Computed values

Q: What does r²SCAN+rVV10 give for monoclinic TlNbOBr$_4$ (C2)?
A: The constant-volume specific heat (Cv, 298 K) is 0.256 J/(g K).

Task: estimate the r²SCAN result for trigonal CdZnSeS (P3m1).
Answer: constant-volume specific heat (Cv, 298 K) 0.325 J/(g K)

Q: What does r²SCAN give for orthorhombic Ta$_3$N$_5$ (Cmcm)?
A: The constant-volume specific heat (Cv, 298 K) is 0.234 J/(g K).

Q: What does r²SCAN give for CuZn2GaS4 (I-42m)?
A: The constant-volume specific heat (Cv, 298 K) is 0.457 J/(g K).

Q: What does r²SCAN+rVV10 give for monoclinic C$_2$H$_3$N$_3$S (P2$_1$/c)?
A: The constant-volume specific heat (Cv, 298 K) is 0.969 J/(g K).

Task: estimate the r²SCAN+U result for Ba2SrFe2O6 (I4/mmm).
Answer: constant-volume specific heat (Cv, 298 K) 0.407 J/(g K)

Task: estimate the r²SCAN result for orthorhombic CdBeSe$_2$ (Pmc2$_1$).
Answer: constant-volume specific heat (Cv, 298 K) 0.319 J/(g K)

Q: What does r²SCAN give for rhombohedral In$_3$O$_3$(PO$_4$) (R3m)?
A: The constant-volume specific heat (Cv, 298 K) is 0.405 J/(g K).

Q: What does r²SCAN give for SnGe4O9 (C2)?
A: The constant-volume specific heat (Cv, 298 K) is 0.457 J/(g K).

Q: What does r²SCAN give for normal spinel Mg2TiO4 (Fd-3m)?
A: The constant-volume specific heat (Cv, 298 K) is 0.785 J/(g K).

Task: estimate the r²SCAN result for trigonal MgZn$_4$Se$_5$ (P3m1).
Answer: constant-volume specific heat (Cv, 298 K) 0.345 J/(g K)

Q: What does r²SCAN give for triclinic Y$_3$AuS$_6$ (P$\bar{1}$)?
A: The constant-volume specific heat (Cv, 298 K) is 0.348 J/(g K).

Q: What does r²SCAN give for EuHBr (P4/nmm)?
A: The constant-volume specific heat (Cv, 298 K) is 0.240 J/(g K).

Q: What does r²SCAN give for Na2BO2(OH) (Pnma)?
A: The constant-volume specific heat (Cv, 298 K) is 1.03 J/(g K).

Task: estimate the r²SCAN+U result for triclinic Cr$_2$WF$_8$ (P$\bar{1}$).
Answer: constant-volume specific heat (Cv, 298 K) 0.526 J/(g K)

Q: What does r²SCAN+rVV10 give for rhombohedral KSmTe$_2$ (R$\bar{3}$m)?
A: The constant-volume specific heat (Cv, 298 K) is 0.220 J/(g K).